First-principles data

Calculations on Ca2 S1 Se1 (R-3m) with DFT-HSE06 yield a calculated least direct gap of 3.95 eV and a calculated band gap with spin-orbit coupling of 2.93 eV.

With DFT-HSE06, we obtain for Bi3 S6 Sc1 (P21/c) a calculated least direct gap of 2.55 eV and a calculated band gap with spin-orbit coupling of 1.65 eV.

With DFT-HSE06, we obtain for F6 In1 Lu1 (Pmn21) a calculated least direct gap of 6.98 eV.

With DFT-HSE06, we obtain for C2 Mg1 O6 Sc6 (Cmcm) a calculated least direct gap of 1.15 eV.

Calculations on Sb1 Se2 (C2/m) with DFT-HSE06 yield a calculated least direct gap of 1.29 eV.

With DFT-HSE06, we obtain for Al3 N4 Sc1 (Pmn21) a calculated least direct gap of 5.05 eV.

With DFT-HSE06, we obtain for La3 O6 Sc1 (R-3) a calculated least direct gap of 5.64 eV.

Calculations on RaCu4Se3 (Cmcm) with DFT-HSE06 yield a calculated least direct gap of 0.83 eV.

Calculations on Al1 B1 Cu1 Li1 S4 (Pc) with DFT-r2SCAN yield a calculated least direct gap of 2.79 eV.

Calculations on Ir1 O6 Y3 (R-3) with DFT-HSE06 yield a calculated least direct gap of 3.67 eV.

Calculations on HTeO3 (Pna21) with DFT-HSE06 yield a calculated least direct gap of 4.00 eV.

Calculations on As10 Cs2 Na2 P2 Si11 Sn1 (P1) with DFT-HSE06 yield a calculated least direct gap of 1.88 eV.